DFT results

When a single layer of SnS-type GeSe (at +2% strain along the armchair axis with the other axis held, uniform polarization reversal at fixed lattice) is calculated with HSE06 on r2SCAN+rVV10 geometries (remark: not checked against measurements; not at this method's own saddle), the switching barrier is 431.91 meV per 4-atom cell.

We ran PBEsol on an SnS-type monolayer of SnSe (at +4% biaxial strain, uniform polarization reversal at fixed lattice) (remark: not checked against measurements) and found that its switching barrier is 5.81 meV per 4-atom cell.